* hexagonal TiAl (titanium monoaluminide) (P-6m2, no. 187), 3 + 3 superlattice: r²SCAN c-axis resistivity–mean free path product 16.50 10⁻¹⁶ Ω m²
* hexagonal close-packed rhenium, +2.4% biaxial strain in the (0001) plane, other dimensions held: GGA-PBEsol c-axis resistivity–mean free path product 4.694 10⁻¹⁶ Ω m², total energy per atom referenced to zero strain 45.41 meV/atom, direction-averaged in-plane stress σip (positive for tension) 19.33 GPa
* IrO2 (P42/mnm): GGA-PBEsol c-axis resistivity–mean free path product 15.51 10⁻¹⁶ Ω m²
* Zr2Ga (I4/mcm): GGA-PBEsol c-axis resistivity–mean free path product 8.912 10⁻¹⁶ Ω m²
* hexagonal close-packed titanium, -2.4% biaxial strain in the (0001) plane, other dimensions held: GGA-PBEsol c-axis resistivity–mean free path product 9.317 10⁻¹⁶ Ω m², direction-averaged in-plane stress σip (positive for tension) -7.215 GPa
* tetragonal RhO2 (rhodium(IV) oxide) (P42/mnm, no. 136): GGA-PBEsol c-axis resistivity–mean free path product 11.83 10⁻¹⁶ Ω m²
* alpha-ditantalum carbide: r²SCAN c-axis resistivity–mean free path product 19.70 10⁻¹⁶ Ω m²
* tetragonal LaRhGe3 (I4mm, no. 107): GGA-PBEsol c-axis resistivity–mean free path product 18.59 10⁻¹⁶ Ω m²
* LiPt (P-6m2): GGA-PBEsol c-axis resistivity–mean free path product 29.90 10⁻¹⁶ Ω m²
* hexagonal Au2PdSn (P-6m2, no. 187): GGA-PBEsol c-axis resistivity–mean free path product 10.39 10⁻¹⁶ Ω m²
* α-zirconium: GGA-PBEsol c-axis resistivity–mean free path product 9.374 10⁻¹⁶ Ω m²
* silver subfluoride (Ag2F) (P-3m1, no. 164): GGA-PBEsol c-axis resistivity–mean free path product 70.06 10⁻¹⁶ Ω m²
* Ti3AlC (Pm-3m), -1.5% biaxial strain in the (001) plane: r²SCAN c-axis resistivity–mean free path product 14.14 10⁻¹⁶ Ω m², total energy per atom referenced to zero strain 8.040 meV/atom, direction-averaged in-plane stress σip (positive for tension) -6.102 GPa
* trigonal Ni2Al3 (P-3m1, no. 164), on the lattice of Pt2Al3: GGA-PBEsol c-axis resistivity–mean free path product 21.62 10⁻¹⁶ Ω m²
* zeta′-Au5Sn, +2.4% uniaxial strain along [0001]: r²SCAN c-axis resistivity–mean free path product 21.10 10⁻¹⁶ Ω m²
* TaP (P63/mmc), on the lattice of VP: GGA-PBEsol c-axis resistivity–mean free path product 16.46 10⁻¹⁶ Ω m²
* hexagonal titanium diboride: GGA-PBE c-axis resistivity–mean free path product 28.89 10⁻¹⁶ Ω m²
* cubic NaAg2 (Fd-3m, no. 227), +1.5% biaxial strain in the (001) plane, other dimensions held: r²SCAN c-axis resistivity–mean free path product 13.83 10⁻¹⁶ Ω m²
* C15 ZrMo2, +2.4% biaxial strain in the (001) plane: r²SCAN c-axis resistivity–mean free path product 12.54 10⁻¹⁶ Ω m², total energy per atom referenced to zero strain 15.05 meV/atom, direction-averaged in-plane stress σip (positive for tension) 5.316 GPa
* β-lithium aluminide, -1.5% uniaxial strain along [111]: PW91 c-axis resistivity–mean free path product 48.42 10⁻¹⁶ Ω m², total energy per atom referenced to zero strain 1.267 meV/atom, uniaxial stress (tension positive) -1.775 GPa
* L11 PtCu, +3% uniaxial strain along [0001]: GGA-PBEsol c-axis resistivity–mean free path product 12.25 10⁻¹⁶ Ω m², total energy per atom referenced to zero strain 9.970 meV/atom, uniaxial stress (tension positive) 7.703 GPa
* ThCr2Si2-type YIr2Si2: GGA-PBEsol c-axis resistivity–mean free path product 11.30 10⁻¹⁶ Ω m²
* NbZrN2 (P-6m2): r²SCAN c-axis resistivity–mean free path product 8.444 10⁻¹⁶ Ω m²
* Zr2HfCN2 (I4/mmm), on the lattice of Ti2HfCN2: r²SCAN c-axis resistivity–mean free path product 10.31 10⁻¹⁶ Ω m²